Simulation summary

r2SCAN+rVV10 run on bare monoclinic ZrO₂ (1̄11) slab, band of the antisymmetric deformation of CH3 bonded to N (mixed with the umbrella of CH3 bonded to N; the higher in wavenumber of 2 such; 2 modes per cell) at the reacting site after the step SiMe3(NMe2) → SiMe3* + NMe2*, computational cell 1.3 nm² in area (remark: such values missed their lab check in r2SCAN+rVV10; the product may have lower forms) finished: harmonic vibrational frequency of the band's lowest mode = 1509 1/cm, maximum harmonic wavenumber among the band's modes = 1543 1/cm, harmonic frequency (E ⊥ surface) = 1534 1/cm, ω_harm (E ∥ surface) = 1528 1/cm
r2SCAN run on cubic diamond (carbon), complex of substitutional tin and substitutional aluminum, ground-state structure at each charge state q (remark: the pair may not be bound) finished: Ω_rel for q = -1 with EF at the valence-band maximum = 25.2 Å^3, defect relaxation volume in charge state -1 at EF = E_CBM = 24.4 Å^3, lower bound over defect orientations of the formation energy change per unit tensile biaxial strain in the (001) plane, charge -1, Fermi level at VBM = -1338 meV/%, maximum dE_f/dε over defect orientations for biaxial tensile strain in the (001) plane, q = -1, EF at the VBM = -1120 meV/%, rate of change of the formation energy with uniaxial-stress tensile strain along [110], q = -1, Fermi energy at the valence band edge, lowest value over orientations = -729 meV/%, max. dE_f/dε over orientations (uniaxial stress ∥ [110], tensile ε > 0, q = -1, EF = E_VBM) = -464 meV/%
PBEsol ΔSCF on r2SCAN+rVV10 geometries run on bare Cu(100) slab, surface Cu atom (bonded to H and 8 Cu, and to Si of the adsorbate; 0.1 Å above the adsorbate-free surface's top heavy atom) beside reacted SiH2Cl2 (split into ClH2Si (on Cu) and Cl (on Cu)), adsorption density 0.99 nm⁻² (remark: its lab check passed, but had no case like this; other products may be lower) finished: Cu 2p3/2 core-level binding energy relative to EF (calibrated against one experimental peak) = 933.02 eV, Cu 2p3/2 core-level shift with respect to the substrate line = 0.21 eV
r2SCAN run on 4H-silicon carbide, complex of the fluorine interstitial and boron incorporated on the carbon sublattice, 4H polytype, charge +2, Cs symmetry, local vibrational mode: the highest of 2, mainly a stretch of F-B finished: change in harmonic wavenumber when the defect's boron-11 atom is replaced by boron-10 = 33.9 1/cm
RPBE//rev-vdW-DF2 run on CoCp2 adsorbed on Co(0001) (remark: the same calculation in rev-vdW-DF2 missed its lab check) finished: adsorption energy ΔE_ads (exothermic negative) = -0.11 eV
HSE06 on r2SCAN geometries run on amorphous In-Ga oxide (In:Ga = 3:1), H atom (neighbours In at 1.78 Å (which has 5 O), In at 2.36 Å (5 O); nearest O at 2.54 and 2.67 Å) at an O vacancy with one H 3.6 Å away (charge -1; as H on metal; the missing O was bonded to 3 In and 1 Ga; the metals nearest to the vacant site are Ga at 1.3 Å, In at 1.7 Å, In at 2.6 Å, In at 2.6 Å and In at 3.7 Å) (remark: such values missed their lab check, which had only other elements; a learned potential made the glass; metals trap two of the electrons, and in HSE06 such forms are almost never as stable as charge +1) finished: C_Q (e²qQ/h) of ²H = 0.057 MHz, ηQ = 0.08
PBEsol ΔSCF on r2SCAN+rVV10 geometries run on bare Ir(111) slab, C atom (in C5H4; bonded to H and 2 C, and to Ir of the surface; C-C 1.42 to 1.48 Å, C-surface Ir 2.32 Å; one of 2 alike) of the adsorbed product of the step C5H5* → C5H4* + H* (earlier: Cp is adsorbed alone), adsorption density 0.98 nm⁻² (remark: its lab check passed, but had no case like this; the product may have lower forms) finished: C 1s core-level binding energy relative to EF (calibrated against one experimental peak) = 284.31 eV
r2SCAN run on low-density a-InGaZnO₄ (5.24 g/cm³) with interstitial H, EF at CBM, ½H₂ as reference state, 168-atom structure no. 8 (remark: a learned potential made the glass; the activation energy is too high, to judge by measurements) finished: E_f + Em (lowest formation energy, long-range migration barrier), q = +1 = -0.04 eV
optB88-vdW//rev-vdW-DF2 run on bond scission of adsorbed Al(CH₂CHCH₂)I that gives AlI* and CH₂CHCH₂* on the Al-terminated (100) surface of NiAl (remark: the same calculation in rev-vdW-DF2 missed its lab check; the saddle has no imaginary mode on a rigid slab; the barrier may be too low, as DFT didn't follow the whole path) finished: Ea from the adsorbed reactant = 0.25 eV
optB88-vdW on rev-vdW-DF2 geometries run on uncoated ZrN(100) substrate, ordered monolayer of the amine C4H11N (R-NH2 → RNH2*, R = butyl), coverage 3.82 molecules nm⁻², 2 per surface cell (remark: not checked against measurements) finished: energy change per molecule on reaction of the gas with the uncoated surface (negative if energy is released) = -1.39 eV
LAK with a full core hole on r2SCAN geometries run on amorphous In-Ga-Zn oxide (In:Ga:Zn = 3:2:1), O atom (of a hydroxyl; neighbours Ga at 1.90 Å (which has 4 O), In at 2.21 Å (6 O); H at 0.976 Å; 0.98 Å from the defect) at interstitial H (charge +1; as a hydroxyl; nearest metals Ga at 2.4 Å, Ga at 2.7 Å, In at 2.8 Å, Ga at 3.1 Å and Ga at 3.4 Å), 1 eV broadening, energy scale calibrated to ZnO's measured peak (remark: not checked against measurements; a learned potential made the glass) finished: X-ray absorption cross-section σ at O K-edge peak 1 of 2 = 1.53 Mb, σ_abs at O K-edge peak 2 of 2 = 1.07 Mb
optB88-vdW on rev-vdW-DF2 geometries run on hydroxylated α-Al₂O₃(11̄02) with 4.1 terminal and 4.1 bridging OH per nm², ordered monolayer of the silanetriol C8H20O3Si (O-H* + R-Si(OH)3 → O-Si(OH)2R* + H2O, R = octyl), coverage 4.11 molecules nm⁻², 1 per surface cell (remark: not checked against measurements; the silanes aren't cross-linked; protons moved, so the layer isn't quite the equation's product) finished: energy change per molecule on reaction of the gas with the uncoated surface (negative if energy is released) = -2.69 eV